Calculated properties

formula  functional  remark  energy barrier for the surface reaction from the adsorbed initial state [eV]
SiCl* dissociation to Cl* and Si* on the Cu(111) surface  RPBE//rev-vdW-DF2  -  0.89
reaction Mo(N(CH3)2)3* → Mo(N(CH3)2)2* + N(CH3)2* on Mo(321)  RPBE//rev-vdW-DF2  the top lies below the separated reactants or products  -0.02